DFT results

| Crystal | Case | Theory | Remark | Result |
|---|---|---|---|---|
| the reaction CHNH* → HCN* + H* on Mo/N-terminated β-Mo2N(001) | - | optB88-vdW//rev-vdW-DF2 | the same calculation in rev-vdW-DF2 missed its lab check | transition-state energy relative to the adsorbed reactant 1.13 eV |
| surface reaction HCOOH_ads → HCOO_ads + H_ads on single-crystal Ru(10-15) | - | RPBE//rev-vdW-DF2 | - | transition-state energy relative to the adsorbed reactant 0.38 eV; TS energy vs. gas-phase reactant -0.14 eV |
| SiH₃CH₃(a) → SiH₂CH₃(a) + H(a) on the Si-terminated (10-12) face of NbSi₂ | - | rev-vdW-DF2 | this method missed its lab check | transition-state energy relative to the adsorbed reactant 0.03 eV; TS energy vs. gas-phase reactant -0.82 eV |
| surface reaction Ti(CH₃)Cl_ads → TiCl_ads + CH₃_ads at the N/Ti-terminated (100) surface of TiN | - | optB88-vdW//rev-vdW-DF2 | the same calculation in rev-vdW-DF2 missed its lab check | transition-state energy relative to the adsorbed reactant 1.59 eV |
| dissociation of adsorbed NH₂ into adsorbed NH and an adsorbed H atom on Al-terminated γ-TiAl(110) | - | optB88-vdW//rev-vdW-DF2 | the same calculation in rev-vdW-DF2 missed its lab check | transition-state energy relative to the adsorbed reactant 0.94 eV |
| reaction Si2H6* → 2 SiH3* on Si-terminated CoSi2(111) precovered with 16.1 Si per nm² | 1.12 nm² surface supercell | optB88-vdW//rev-vdW-DF2 | the same calculation in rev-vdW-DF2 missed its lab check on clean surfaces' barriers | transition-state energy relative to the adsorbed reactant 1.14 eV; E_a of the reverse step, with the products adsorbed apart as the reference 2.31 eV; TS energy vs. gas-phase reactant 0.72 eV; transition-state destabilisation relative to the clean surface, both energies referenced to the gas (positive = less stable) 0.28 eV |
| SiH₃SiH* → SiH₃* + SiH* over Ni-terminated δ-Ni₂Si (100) (b < a < c) | - | r²SCAN+rVV10//rev-vdW-DF2 | the same calculation in rev-vdW-DF2 missed its lab check | transition-state energy relative to the adsorbed reactant 0.32 eV |
| reaction cyclo[C(CH3)(O)CHCHCHCH]* → (MeCp)* + O* on Rh(211) | - | RPBE//rev-vdW-DF2 | - | transition-state energy relative to the adsorbed reactant 0.57 eV |
| AlH₃(a) → AlH₂(a) + H(a) on the Al-terminated (110) face of Al₃Ta | - | r²SCAN+rVV10//rev-vdW-DF2 | the same calculation in rev-vdW-DF2 missed its lab check; the top lies below the separated reactants or products | transition-state energy relative to the adsorbed reactant 0.62 eV; TS energy vs. gas-phase reactant -1.81 eV |
| dissociation step *Al(CH₃)₃ → *Al(CH₃)₂ + *CH₃ on Br/Mo(110) with 5.3 Br atoms per nm² already on the surface | 1.12 nm² surface supercell | rev-vdW-DF2 | this method missed its lab check on clean surfaces' barriers; the layer rearranges into a higher form than its reference, and a lower one may exist; an adsorbed state may be short-lived | transition-state energy relative to the adsorbed reactant 0.16 eV |
| the reaction HCHO* → CH2* + O* on Mo/Si-terminated tetragonal MoSi2(110) | - | rev-vdW-DF2 | this method missed its lab check | transition-state energy relative to the adsorbed reactant 0.80 eV; TS energy vs. gas-phase reactant -1.14 eV |
| NH₂(a) → NH(a) + H(a) on the Si-terminated (10-12) face of TaSi₂ | - | optB88-vdW//rev-vdW-DF2 | the same calculation in rev-vdW-DF2 missed its lab check; the surface itself rearranges | transition-state energy relative to the adsorbed reactant 1.27 eV |
| SiH₃CH₂CHCH₂_ad → SiH₂CH₂CHCH₂_ad + H_ad on RhSi(011) (MnP-type, Si-terminated, axes b < a < c) | - | rev-vdW-DF2 | this method missed its lab check; it probably has a faster way to split; the saddle is mainly another motion than the bond's breaking | transition-state energy relative to the adsorbed reactant 0.15 eV; TS energy vs. gas-phase reactant -0.89 eV |
| reaction C2* → 2 C* on Al/Sc-terminated Al3Sc(111) precovered with 13.8 Al per nm² | 1.16 nm² surface supercell | RPBE//rev-vdW-DF2 | - | transition-state energy relative to the adsorbed reactant 0.33 eV; E_a of the reverse step, with the products adsorbed apart as the reference 1.31 eV; transition-state destabilisation relative to the clean surface, both energies referenced to the gas (positive = less stable) -0.47 eV |
| the reaction TaNBr* → TaN* + Br* on N-terminated ε-TaN(10-11) | - | rev-vdW-DF2 | this method missed its lab check | transition-state energy relative to the adsorbed reactant 0.38 eV |
| reaction Zn(iPr-amd)(C2H5)* → Zn(C2H5)* + iPr-amd* on Cu(111) | iPr-amd: N,N'-diisopropylacetamidinate | RPBE//rev-vdW-DF2 | the reactant is unbound in this method, so this means little; the top lies below the separated reactants or products | transition-state energy relative to the adsorbed reactant -0.17 eV |
| reaction Cu(dmap)2* → Cu(CH3N(CH3)CH2CH(CH2)O)(dmap)* + H* on Al-terminated θ-CuAl2(001) | dmap: 1-dimethylamino-2-propoxide | r²SCAN+rVV10//rev-vdW-DF2 | the same calculation in rev-vdW-DF2 missed its lab check | transition-state energy relative to the adsorbed reactant 1.51 eV; TS energy vs. gas-phase reactant -3.10 eV |
| reaction SiOC(CH3)(CHC(CH3)(O))* → acac* + Si* on Ru/Si-terminated CsCl-type RuSi(110) | acac: acetylacetonate | RPBE//rev-vdW-DF2 | - | transition-state energy relative to the adsorbed reactant 1.38 eV |
| the reaction C2* → 2 C* on Al-terminated Al3Ti(110) | - | rev-vdW-DF2 | this method missed its lab check; the saddle has no imaginary mode on a rigid slab | transition-state energy relative to the adsorbed reactant 1.35 eV |
| breakup of surface-bound HCN into surface-bound CH and N fragments on (021)-oriented, Si-terminated C49 TiSi₂ (crystal axes chosen so that a < c < b) | - | rev-vdW-DF2 | this method missed its lab check | transition-state energy relative to the adsorbed reactant 0.76 eV; TS energy vs. gas-phase reactant -1.20 eV |
| surface dissociation step CH₃C(CH₂)CH₃* + * → CH₃C(CH)CH₃* + H* on Al/Co-terminated CoAl(110) | - | RPBE//rev-vdW-DF2 | - | transition-state energy relative to the adsorbed reactant 0.38 eV; TS energy vs. gas-phase reactant 0.30 eV |
| conversion of the ring species cyclo[CH(CH₂CH₃)CH₂CH₂CH₂CH₂]* to cyclo[C(CH₂CH₃)CH₂CH₂CH₂CH₂]* with release of H* onto Co(0001) | - | RPBE//rev-vdW-DF2 | the reactant is unbound in this method, so this means little | transition-state energy relative to the adsorbed reactant 1.65 eV |
| the reaction CH2C* → CH2* + C* on Ni/Si-terminated NiSi(010) (axes b < a < c) | - | r²SCAN+rVV10//rev-vdW-DF2 | the same calculation in rev-vdW-DF2 missed its lab check | transition-state energy relative to the adsorbed reactant 1.94 eV |
| reaction Al(C2H5)3* → Al(C2H5)2* + C2H5* on Al/Ni-terminated NiAl(110) precovered with 4.3 CO per nm² | 0.94 nm² surface supercell | r²SCAN+rVV10//rev-vdW-DF2 | the same calculation in rev-vdW-DF2 missed its lab check on clean surfaces' barriers; it may split as it lands | transition-state energy relative to the adsorbed reactant 0.16 eV |
| breakdown of Ir(CO)₄ already adsorbed on iridium (111) into Ir(CO)₃* and CO* | - | optB88-vdW//rev-vdW-DF2 | the same calculation in rev-vdW-DF2 missed its lab check; a ligand is bound by another atom than usual | transition-state energy relative to the adsorbed reactant 0.06 eV |
| surface dissociation step SiHI₂* + * → SiI₂* + H* on Co/Si-terminated CoSi(100) | - | RPBE//rev-vdW-DF2 | - | transition-state energy relative to the adsorbed reactant 0.03 eV |